First-principles data

compound; system; method; remark; removal energy at the easiest site found, with any ligands taken from the surface [eV]
initially uncovered monoclinic-phase ZrO₂ (1̄11) facet following adsorption of 5.3 HBr per square nanometre; removal of one surface atom as H2O(g), surface area of 1.33 nm² per cell; RPBE//r2SCAN+rVV10; "not checked against measurements; a rebuilt layer, which a real surface needn't reach; an upper bound"; 0.66